Task: estimate the r2SCAN+SOC result for Ga3BP3Sb [#38].
Answer: heat of formation -0.28 eV per atom

Task: estimate the RPA@r2SCAN result for zinc carbodiimide [#166].
Answer: heat of formation -0.01 eV per atom

Q: What does RPA@r2SCAN give for B2 AuMg [Pm-3m] (remark: doubtful: it includes the strain energy of another functional's geometry)?
A: The heat of formation is -0.57 eV per atom.

Q: What does MS2 give for Ba4MgZn3Ge4 [#121] (remark: doubtful: it includes the strain energy of another functional's geometry)?
A: The heat of formation is -0.51 eV per atom.

Q: What does DFT (PBEsol) give for LiAgO2 [#12]?
A: The heat of formation is -0.85 eV per atom.

Task: estimate the rSCAN result for HfWB2 [#38] (remark: doubtful: it includes the strain energy of another functional's geometry).
Answer: heat of formation -0.71 eV per atom

Task: estimate the hybrid DFT (HSE06) result for YLuCu2Te4 [#10].
Answer: heat of formation -1.10 eV per atom

Task: estimate the r2SCAN+rVV10 result for HfCo2Cu [#123].
Answer: heat of formation -0.11 eV per atom

Q: What does rVV10 give for HfVPtS6 [P3m1]?
A: The heat of formation is -1.00 eV per atom.

Q: What does MS-B86bl give for AuSnSb [F-43m]?
A: The heat of formation is -0.11 eV per atom.

Task: estimate the DFT (LDA) result for KNbSe3 [#148] (remark: doubtful: it includes the strain energy of another functional's geometry).
Answer: heat of formation -0.85 eV per atom

Q: What does DFT (PBEsol) give for BaLiCu2 [#160]?
A: The heat of formation is 0.05 eV per atom.

Q: What does PET-OMat-S+D3(BJ) (machine-learned potential) give for NaAg3ZrSe4 [P-43m]?
A: The heat of formation is -0.64 eV per atom.

Q: What does MACE-MPA-0 (machine-learned potential) give for Hf3ZrMo6Cr2 [R3m]?
A: The heat of formation is -0.13 eV per atom.

Q: What does DFT (r2SCAN) give for Sc5InN6 [#47]?
A: The heat of formation is -1.82 eV per atom.

Task: estimate the optB88-vdW result for HfTiPd [#129] (remark: doubtful: it includes the strain energy of another functional's geometry).
Answer: heat of formation -0.50 eV per atom